formula	case	method	remark	number of broken back bonds per cell
HBr-adsorbed rutile TiO$_2$(110) (surface density 0.9 HBr nm⁻², no preadsorbed species)	1.15 nm² cell	r²SCAN+rVV10	sensitive to the slab's thickness	0.0
fluorinated wz-ZnO(0001) (initially 5.6 μ-F/nm²) with 1.8 O/nm² replaced at 2 F per O	1.08 nm² cell	r²SCAN+rVV10	a rebuilt layer, which a real surface needn't reach; the polar slab has an unscreened field	2
rearranged OH-terminated amorphous Al$_2$O$_3$ after adsorption of 0.9 HF/nm²	1.11 nm² cell	r²SCAN+rVV10	a rebuilt layer, which a real surface needn't reach; one patch of a glass that a learned potential made	1
initially bare Si0.5Ge0.5(100), with buckled dimers (p(2×2)), after adsorbing 3.3 HCl per nm²	1.23 nm² cell	r²SCAN+rVV10	one random arrangement of the alloy	0.0
hydroxylated monoclinic HfO2(-111), with 2.3 terminal OH and 2.3 bridging OH per nm², after replacing 3.1 OH per nm² by Cl	1.31 nm² cell	r²SCAN+rVV10	-	0.0
AlN(10-10), with one NH2 on each top Al and one H on each top N, after adsorbing 1.1 HCl per nm²	0.93 nm² cell	r²SCAN+rVV10	-	0.0
originally adsorbate-free Si(100) with buckled dimer rows in p(2×2) order, with 8.5 Br nm⁻² added by adsorption	1.18 nm² cell	r²SCAN+rVV10	a rebuilt layer, which a real surface needn't reach	3
rearranged clean β-Ga$_2$O$_3$(010) + 7.3 adsorbed HCl per nm²	1.37 nm² cell	r²SCAN+rVV10	a rebuilt layer, which a real surface needn't reach	15
initially unpassivated silver (111) surface with iodine adsorbed to an areal density of 6.9 atoms/nm²	0.86 nm² cell	r²SCAN+rVV10	a rebuilt layer, which a real surface needn't reach	12
initially unpassivated copper (100) surface with oxygen adsorbed to an areal density of 23.7 atoms/nm²	1.01 nm² cell	r²SCAN+rVV10	a rebuilt layer, which a real surface needn't reach; its electronic state is in doubt; r2SCAN+rVV10's magnetism here may be an artefact	104
SiO$_2$ (amorphous, OH-terminated, rearranged) with F substituted for OH at an areal density of 0.7 nm⁻²	1.45 nm² cell	r²SCAN+rVV10	one patch of a glass that a learned potential made	0.0
initially bare TiN(100), after replacing 8.4 N per nm² by 2 O each	0.71 nm² cell	r²SCAN+rVV10	a rebuilt layer, which a real surface needn't reach	6
NiAl(110) surface carrying 17.3 adsorbed bromine atoms per nm², with no adsorbates beforehand	0.92 nm² cell	r²SCAN+rVV10	a rebuilt layer, which a real surface needn't reach	30
initially unpassivated aluminum (110) surface with nitrogen adsorbed to an areal density of 2.2 atoms/nm²	0.90 nm² cell	r²SCAN+rVV10	a rebuilt layer, which a real surface needn't reach	3
β-Si$_3$N$_4$(0001) carrying OH at 6.0 per nm² and NH at 6.0 per nm², with 6.0 OH per nm² converted to Cl	1.50 nm² cell	r²SCAN+rVV10	the starting surface has a lower form	0.0
initially bare bixbyite In2O3(111), after replacing 5.1 O per nm² by 2 Br each	1.78 nm² cell	r²SCAN+rVV10	a rebuilt layer, which a real surface needn't reach	4
O-precovered Mo(110) (θ_O = 0.5 ML, 2×1, threefold hollows) after Cl adsorption to a coverage of 10.7 nm⁻²	1.12 nm² cell	r²SCAN+rVV10	a rebuilt layer, which a real surface needn't reach	10
initially unpassivated rhodium (111) surface with hydrogen adsorbed to an areal density of 5.4 atoms/nm²	0.75 nm² cell	r²SCAN+rVV10	its electronic state is in doubt; r2SCAN+rVV10's magnetism here may be an artefact	0.0
initially bare GaN(10-10), after replacing 2.0 N per nm² by 3 Cl each	0.99 nm² cell	r²SCAN+rVV10	-	0.0
initially unpassivated tungsten (110) surface with fluorine adsorbed to an areal density of 3.5 atoms/nm²	0.85 nm² cell	r²SCAN+rVV10	-	0.0